Computed values

encounter complex for gas-phase conversion of Al(C$_2$H$_5$)$_3$ and SiCl(CH$_3$)$_3$ into Al(C$_2$H$_5$)$_2$Cl and Si(CH$_2$CH$_3$)(CH$_3$)$_3$ by ligand exchange, multiplicity = 1 / ωB97X-D3(BJ) / silicon–carbon distance for the bond that the reaction forms: 3.97 Å / Mayer bond order of the new Si–C bond made by the reaction: 0.00